First-principles data

- conversion of WCl5(g) + 5 SiH(CH3)3(g) into elemental W(s) + 5 SiCl(CH3)3(g) + 5/2 H2(g): optB88-vdW//rev-vdW-DF2 (remark: this method missed its lab check, putting depositions too far uphill) reaction energy from total electronic energies -4.21 eV, reaction Gibbs energy at 200 °C with all gaseous species at partial pressures of 1 bar -4.87 eV, reaction Gibbs energy at 300 °C with all gaseous species at partial pressures of 1 bar -4.98 eV, reaction Gibbs energy at 400 °C with all gaseous species at partial pressures of 1 bar -5.11 eV
- reaction Ir(CH2CHCH2)(CO)3(g) + 7/4 O2(g) → Ir(s) + CH2CCH2(g) + 3 CO2(g) + 1/2 H2O(g): optB88-vdW//rev-vdW-DF2 (remark: this method missed its lab check, putting depositions too far uphill) reaction energy from total electronic energies -7.47 eV, reaction Gibbs energy at 200 °C with all gaseous species at partial pressures of 1 bar -8.41 eV, reaction Gibbs energy at 300 °C with all gaseous species at partial pressures of 1 bar -8.60 eV, reaction Gibbs energy at 400 °C with all gaseous species at partial pressures of 1 bar -8.79 eV
- the reaction Al(CH3CH(CH2)CH3)3(g) + 1/3 [CuI]3(g) → Cu(s) + Al(CH3CH(CH2)CH3)2I(g) + CH3C(CH2)CH3(g) + 1/2 H2(g): RPBE//rev-vdW-DF2 (remark: this method missed its lab check, putting depositions too far uphill) reaction energy from total electronic energies -0.28 eV, reaction Gibbs energy at 200 °C with all gaseous species at partial pressures of 1 bar -1.23 eV, reaction Gibbs energy at 300 °C with all gaseous species at partial pressures of 1 bar -1.40 eV, reaction Gibbs energy at 400 °C with all gaseous species at partial pressures of 1 bar -1.57 eV
- net reaction CoH(PF3)4 (gas) + 2 SiH3N(CH3)2 (gas) ⟶ CoSi2 (solid) + 2 HN(CH3)2 (gas) + 4 PF3 (gas) + 5/2 H2 (gas): r2SCAN+rVV10//rev-vdW-DF2 (remark: this method missed its lab check, putting depositions too far uphill) reaction energy from total electronic energies 1.74 eV, reaction Gibbs energy at 200 °C with all gaseous species at partial pressures of 1 bar -2.11 eV, reaction Gibbs energy at 300 °C with all gaseous species at partial pressures of 1 bar -2.86 eV, reaction Gibbs energy at 400 °C with all gaseous species at partial pressures of 1 bar -3.60 eV
- reaction Al(CH3CH(CH2)CH3)3(g) + 1/2 [CoCl2]2(g) → Co(s) + Al(CH3CH(CH2)CH3)Cl2(g) + 2 CH3C(CH2)CH3(g) + H2(g): rev-vdW-DF2 (remark: this method missed its lab check, putting depositions too far uphill) reaction energy from total electronic energies -1.55 eV, reaction Gibbs energy at 200 °C with all gaseous species at partial pressures of 1 bar -3.51 eV, reaction Gibbs energy at 300 °C with all gaseous species at partial pressures of 1 bar -3.86 eV, reaction Gibbs energy at 400 °C with all gaseous species at partial pressures of 1 bar -4.21 eV